We ran HSE06 on 27H-SiC ((0001)-plane biaxial strain: -0.5%) and found that its cell length a is 3.058 Å, its lattice constant c is 67.93 Å, its density is 3.268 g/cm^3, its average nearest-neighbour interatomic distance is 1.875 Å, its minimum first-shell distance around C is 1.873 Å and its longest C–X distance (X = first-shell neighbor) is 1.889 Å. As measured, unstrained SiC (27H, P3m1) has a = 3.079, c = 67.996 Å. As measured, unstrained SiC (α, P63mc) has a density of 3220 kg/m³ (298 K). We ran r²SCAN on orthorhombic SnSi2O6 (space group C222) ((001)-plane biaxial strain: -2.4%) and found that its cell length a is 5.064 Å, its unit-cell parameter b is 9.325 Å, its lattice constant c is 6.053 Å, its density is 3.147 g/cm^3, its average nearest-neighbour interatomic distance is 1.641 Å and its minimum first-shell distance around O is 1.600 Å. When rhombohedral Nb2TiTa2C5 (space group R3m) (pressurized to 4 GPa) is calculated with r²SCAN, the cell length a is 3.136 Å, the lattice constant c is 38.31 Å, the density is 10.01 g/cm^3, the average nearest-neighbour interatomic distance is 2.207 Å, the minimum first-shell distance around C is 2.178 Å and the longest C–X distance (X = first-shell neighbor) is 2.240 Å. When tetragonal Co2RuNi2Al5 (space group P4mm) is calculated with PBEsol, the cell length a is 2.911 Å, the lattice constant c is 14.02 Å, the density is 6.584 g/cm^3, the average nearest-neighbour interatomic distance is 2.480 Å, the minimum first-shell distance around Ru is 2.516 Å and the longest Ru–X distance (X = first-shell neighbor) is 2.535 Å.